Formula & System & Functional & Result \\
\hline
BN (boron nitride) & (110)-oriented slab, thickness ≈ 8 Å, Ga substituted for the outermost B & DFT (PBEsol) & density of states within about 0.2 eV of the Fermi level 0.213 states/eV per atom \\
diamond (carbon) & Si_C defect, sublattice concentration 1/54 & DFT (r2SCAN) & lattice constant a 3.599 Å; mean distance from the doped site to its 4 nearest neighbours 1.721 Å; change in volume per atom 3.026 % \\